DFT results

Calculations on the decomposition of surface-bound BH2F to surface-bound BH2 and fluorine adatom on Mo(321) with harmonic transition-state theory on RPBE//rev-vdW-DF2 yield a log10 of the forward rate constant in s⁻¹ (200 °C) of 9.4, a log10 of the forward rate constant in s⁻¹ (300 °C) of 10.0, a log10 of the forward rate constant in s⁻¹ (400 °C) of 10.4, a log10 of the backward rate constant in s⁻¹ (300 °C, per site at unit coverages) of -1.4 and a log10 of the reaction probability per collision from the gas (300 °C) of 0.0.
With harmonic transition-state theory on optB88-vdW//rev-vdW-DF2, we obtain for the surface step CH2C(CH)O* + O* → CH2C(C)O* + OH* on the (0001) face of ruthenium (remark: the same calculation in rev-vdW-DF2 missed its lab check on barriers) a log10 of the forward rate constant in s⁻¹ (200 °C, per site at unit coverages) of -2.3, a log10 of the forward rate constant in s⁻¹ (300 °C, per site at unit coverages) of 0.4, a log10 of the forward rate constant in s⁻¹ (400 °C, per site at unit coverages) of 2.4 and a log10 of the backward rate constant in s⁻¹ (300 °C, per site at unit coverages) of 4.2.